Simulation summary

AB-type thermal ALD of Rh on Rh(100) (A = [RhCl(PF3)2]2, B = O3), doses: 10 Pa for 2 s then 100 Pa for 10 s, with 5 s purges | a mean-field microkinetic model on rev-vdW-DF2 (worse than guessing on published processes) (remark: this model missed its lab check; saturation is unsure, as dense layers rebuild the surface; no growth of Rh, with solid RhO2 favoured; that may be false, as this functional puts deposition too far uphill) | net areal density of Rh atoms added per cycle at 100 °C 0.00 atoms/nm² | net areal density of Rh atoms added per cycle at 200 °C 0.00 atoms/nm² | net areal density of Rh atoms added per cycle at 300 °C 0.00 atoms/nm²